DFT results

Crystal; Symmetry; Case; expt.; Functional; Remark; Result
Co₉NbTa₂; P3̄m1, trigonal; -; -; PET-OMat-S (machine-learned potential); -; formation energy -0.21 eV/atom
Al₄CuTi; Cmmm, orthorhombic; -; -; SCAN; -; density of states within about 0.4 eV of the Fermi level 0.420 states/eV per atom
ordered In₀.₅Al₀.₅P₀.₅As₀.₅; R3m, rhombohedral; V_Al⁰, supercell of 28 atoms; -; DFT-PBE; -; "mean outward shift of the defect site's first shell of neighbours -0.109 Å; largest shift of a host atom 0.609 Å"
ordered ZnSe₀.₅S₀.₅ (100) surface; Pmn2₁, orthorhombic; 7.8 Å slab; -; DFT-PBEsol; -; calculated smallest direct gap 2.424 eV
ordered Mg₀.₅Zn₀.₅O (112̄0) surface; P3m1, trigonal; 9.8 Å slab; Mg0.5Zn0.5O (alloy): band gap = 4.5 eV (film, metastable solid solution); DFT-PBE; -; calculated band gap 2.11 eV
TaSiC₂; P4̄m2, tetragonal; P_C, sublattice concentration 1/16; -; MACE-MPA-0 (machine-learned potential); -; substitution energy 0.03 eV
ordered In₀.₂Al₀.₈ (110) surface; I4/mmm, tetragonal; 8.5 Å slab; -; DFT-PBE; -; work function 4.13 eV
orthorhombic zirconium ruthenium phosphide (001) surface; -; 10.9 Å slab; -; DFT-PBE; -; work function 2.95 eV
Na2Li4InSb; R-3m; (10-10) surface, 5.6 Å film; -; DFT-PBEsol; -; work function 2.94 eV
AlZr₂N₃ (001) surface; I4/mmm, tetragonal; 6.7 Å slab; -; revPBE; doubtful: it includes the strain energy of another functional's geometry; surface energy 1.68 J/m2
FeMnRu₂La₄Si₄; I4̄2m, tetragonal; -; -; WC; -; "density of states within about 0.4 eV of the Fermi level 0.846 states/eV per atom; spin polarisation near the Fermi level -21.50 %; largest spin moment on one atom 2.246 μB"
monoclinic zinc tungstate (001) surface; -; 5.0 Å slab; -; DFT-HSE06; -; ionization energy 9.03 eV
SnGe; R-3m; (11-20) surface, 4.4 Å film, hydrogen-capped; -; DFT-r2SCAN; -; ionization energy 5.15 eV
MnO (manganese(II) oxide); R3̄m, rhombohedral; -; ordered moment = 4.7 μB (NaCl type, rhombohedrally distorted, for Mn); PBE+U; -; largest spin moment on one atom 4.510 μB
Cu2TlSe2; I4/mmm; -; -; WC; -; density of states within about 0.2 eV of the Fermi level 0.444 states/eV per atom
calcite LuBO3; -; zinc on the boron site, doped with 25% zinc; -; LAK; doubtful; net spin moment of the cell 1 μB